Formula, Symmetry, System, Method, Remark, Result
HCHO adsorbed on Rh(111), -, -, optB88-vdW//rev-vdW-DF2, the same calculation in rev-vdW-DF2 missed its lab check, "adsorption energy (negative values indicate binding) -1.11 eV; formation energy (gas-phase references: CH4, H2O, H2) 1.15 eV"
isolated neutral Al–Ni diatomic system, -, "zero of energy at infinitely separated atoms, lowest electronic state obtained", scalar-relativistic ωB97M-V, not checked against measurements, E_int at R = 1.8 Å -0.557 eV; E_int at R = 2 Å -1.672 eV
InGaZnO4 in the amorphous phase, -, "O atom (bonded to 1 In, 1 Ga and 2 Zn; 2.90 Å from the defect) at an O vacancy holding one H (charge -1; as H on metal; the missing O was bonded to 1 Ga and 2 Zn; nearest metals Ga at 1.7 Å, Zn at 1.9 Å, Zn at 2.1 Å, Ga at 3.2 Å and Ga at 3.6 Å)", HSE06 on r²SCAN geometries, "such values missed their lab check; a learned potential made the glass; it may ionize in a larger cell; metals trap two of the electrons, and in HSE06 such forms are almost never as stable as charge +1", nuclear quadrupole coupling constant C_Q of ¹⁷O -2.81 MHz
"ZrO2, tetragonal, S.G. P42/nmc, N on 3.12% of anion sites, compensating O vacancies on 1.56% of O sites", -, "in-plane lattice fixed to that of the (111)-oriented polar phase under -2% biaxial strain, own lowest-energy orientation, Zr32O61N2 supercell", DFT-PBEsol, "not checked against measurements; the tetragonal cell is distorted, and is tetragonal only on average", one third of the trace of the optical dielectric tensor 5.68
S occupying Al sites at the coincidence-lattice interface of Al3Sc(111) against Ta-terminated TaN(0001) (WC structure), -, "one solute per 0.87 nm² of interface, lattice-matched at 1:4 surface cells with a 0° twist, mismatch strain of -1.6% and -1.6% taken up by TaN", RPBE, "the same calculation in r2SCAN missed its lab check; an idealized interface, with no sites tried inside the TaN; the conductor would break within itself first", "effect of solute on work of separation, per solute atom, Rice-Wang (positive = cohesion-enhancing, negative = embrittling), Al3Sc-side fracture surface carrying the solute -1.41 eV"
low-cristobalite SiO2 (101) facet terminated by single silanols at 4.9/nm², -, "C atom (in C6H19N3Sb; bonded to 3 H and N; C-N 1.48 Å; one of 2 alike) of reacted Sb(NMe2)3 (turned into C6H19N3Sb (with H from the slab, on O)), surface coverage 0.61 nm⁻²", r²SCAN+rVV10, other products may be lower, length of the C–H bond 1.09 Å; height relative to the topmost heavy atom of the surface before adsorption 1.5 Å
La4Sb3, I-43d, r2SCAN structure, DFT-PBEsol, "without dispersion, so weakly bound layers or chains may lie too far apart", ρλ at constant λ 26.1 ×10⁻¹⁶ Ω m²
gas-phase reaction Hacac → CH3C(OH)CHCO + CH3, -, Hacac: acetylacetone (enol), a collision-limit estimate on PBE0-D3(BJ) with Lindemann falloff, not checked against measurements, "upper bound on the rate constant as log10(k/s⁻¹), 300 °C, 100 Pa N2 -15.3"
gas-phase dissociative ionization e⁻ + HfEt(NMe2) → Hf(NMe2) + C2H5⁺ + 2 e⁻, -, -, PBE0-D3(BJ)//ωB97X-D3(BJ), not checked against measurements; the spin-orbit correction may lower a closed shell slightly too much, thermochemical reaction threshold ΔE(0 K) 10.88 eV
copper impurity at the (11-21)[1-100] symmetric tilt boundary in hexagonal close-packed ruthenium, -, "Ru-site substitution at the loosest site, GB area per solute 0.84 nm²", DFT-r2SCAN, this method missed its lab check, segregation energy relative to a substitutional site in bulk Ru (negative = favorable segregation) -0.52 eV
gas-phase dissociation SiMe2(NEt2) → SiMe2 + NEt2, -, -, B2GP-PLYP-D3(BJ)//ωB97X-D3(BJ), not checked against measurements, D_0 2.94 eV
isolated neutral Ta–Tl diatomic system, -, "lowest-energy state found, μ > 0 for Tl(δ+) polarity", scalar-relativistic r²SCAN, -, electric dipole moment μ(r = 1 Å) -3.69 D; electric dipole moment μ(r = 1.1 Å) -2.06 D; electric dipole moment μ(r = 1.2 Å) -2.81 D; electric dipole moment μ(r = 1.3 Å) -3.34 D; electric dipole moment μ(r = 1.4 Å) -3.42 D; electric dipole moment μ(r = 1.5 Å) -3.12 D
gas-phase reaction In(nPr)3 → In(nPr)2 + nPr, -, -, PBE0-D3(BJ), not checked against measurements, bond dissociation enthalpy at 298 K 235.7 kJ/mol; reaction entropy at 298 K and 1 bar 208 J/(mol K)
gas-phase reaction BHCl2 → BCl + HCl, -, -, transition-state theory on ωB97M-V//PBE0-D3(BJ) with Lindemann falloff, this method missed its lab check on main-group rates, log10(k/s⁻¹) at 300 °C and 100 Pa N2 -20.9
gas-phase reaction RuOF2 → RuOF + F, -, -, CCSD(T)//PBE0-D3(BJ), not checked against measurements; a ground state's spin is unsure; the program warned about an electronic state, molar enthalpy of reaction at 298 K 403.7 kJ/mol
elementary step COH* + * → CO* + H* on Ni(111), -, -, harmonic transition-state theory on rev-vdW-DF2, this method missed its lab check on barriers, log10 of the forward rate coefficient in s⁻¹ at 200 °C 4.2; log10 of the forward rate coefficient in s⁻¹ at 300 °C 5.7; log10 of the forward rate coefficient in s⁻¹ at 400 °C 6.8; log10 of the reverse reaction rate per site in s⁻¹ at unit coverages and 300 °C -3.8